{"compound": "Al2CS", "space_group": "R-3m", "system": "(11-20) surface, 9.6 Å film", "method": "DFT-PBE", "E_vac − E_CBM [eV]": 4.59}
{"compound": "ordered Ge0.4Si0.6", "space_group": "C2/m, #12", "system": "(001) facet, slab thickness 5.3 Å, H-passivated", "method": "DFT-PBEsol", "E_vac − E_CBM [eV]": 3.26}
{"compound": "HfSSe", "space_group": "P2/m, #10", "system": "2D form, 2-layer stack", "method": "MS2", "E_vac − E_CBM [eV]": 5.29}
{"compound": "B2 CsCl", "system": "(110) facet, 14.1 Å thick", "method": "SCAN", "E_vac − E_CBM [eV]": 0.55}